| crystal | symmetry | theory | result |
|---|---|---|---|
| C3H12CuN2O9S | P-1 | r2SCAN+rVV10 | electron effective mass along a direction 5° from [11̄0] 41 m0 |
| Rb₂MoO₂F₄ | Cmc2₁ | r2SCAN | me*[001] 36 m0; electron effective mass along [010] 47 m0; me* along a 50 m0 |
| MgAl₂O₄ (magnesium aluminate) | P3m1 | r2SCAN | electron effective mass in the ab plane 0.41 m0; me*[001] 0.45 m0 |
| NiAs-type beryllium selenide | - | r2SCAN | electron effective mass in the ab plane 0.45 m0; me*[001] 0.29 m0 |
| C₆H₄CrErNO₆ | P2₁2₁2₁ | r2SCAN+rVV10 | me* along a 7.2 m0; electron effective mass along [010] 11 m0 |
| Eu(HF)(BF4)2F | P21/m | r2SCAN | electron effective mass along [010] 12 m0 |
| Cs₂HgSn₃S₈ | P2₁2₁2₁ | r2SCAN+rVV10 | me* along a 0.28 m0; me*[001] 0.34 m0; electron effective mass along [010] 0.37 m0 |
| Na₂CdHfO₄ | P2/m | r2SCAN | electron effective mass along a direction 4° from [100] 0.33 m0; electron effective mass along [010] 0.36 m0; electron effective mass me* at 4° from the (001) normal 0.52 m0 |
| LaNiI | P3̄m1 | r2SCAN+rVV10 | electron effective mass in the ab plane 1.5 m0; me*[001] 2.4 m0 |
| RbCaPbF7 | Cmcm | r2SCAN | me* along a 0.83 m0; me*[001] 1.0 m0; electron effective mass along [010] 1.0 m0 |
| Rb₄AuCl₃ | Cmmm | r2SCAN+rVV10 | me*[001] 0.40 m0; electron effective mass along [010] 1.9 m0; me* along a 2.3 m0 |
| CsTlAg₂Br₆ | R3 | r2SCAN+rVV10 | electron effective mass in the ab plane 0.37 m0; me*[001] 0.96 m0 |
| BaSnI4 | C2/m | r2SCAN+rVV10 | electron effective mass along [010] 0.22 m0; electron effective mass along a direction 6° from [100] 0.78 m0; electron effective mass me* at 6° from the (001) normal 2.4 m0 |
| Cs₂OSeCl₄ | Cmcm | r2SCAN+rVV10 | me* along a 0.71 m0; me*[001] 3.9 m0; electron effective mass along [010] 5.0 m0 |
| RbCdZrF₇ | Cmcm | r2SCAN | me*[001] 0.63 m0; me* along a 0.63 m0; electron effective mass along [010] 0.66 m0 |
| C₁₂H₂₁NO | P1̄ | r2SCAN+rVV10 | electron effective mass along a direction 2° from [11̄0] 2.0 m0; electron effective mass along a direction 11° from [110] 3.1 m0 |